| compound | system | method | remark | standard deviation over atoms of the initial-state O 1s shift [eV] | lowest initial-state O 1s binding-energy shift (relative to their mean) [eV] | highest initial-state O 1s binding-energy shift (relative to their mean) [eV] |
|---|---|---|---|---|---|---|
| amorphous indium gallium zinc oxide with an atomic ratio of In:Ga:Zn = 2:1:1 | 99 O atoms, pristine, quenched model 6 | r2SCAN | not checked against measurements; a learned potential made the glass | 0.32 | -0.91 | 0.85 |